Compound	Space group	System	Functional	Remark	A_iso(²⁹Si) [MHz]	Anisotropic ²⁹Si hyperfine constant b (A∥ = a + 2b) [MHz]
diamond cubic Si	Fd-3m	Ge on Si's site next to a vacancy of Si, charge +1, spin 1/2, about Cs symmetry, nucleus: Si with 4 Si at 2.36 Å, 5.92 Å from the atom with the most spin	DD-PBE0 on HSE06 geometries	sensitive to the k-mesh; the isotropic part lacks core polarization	-11.4	-2.08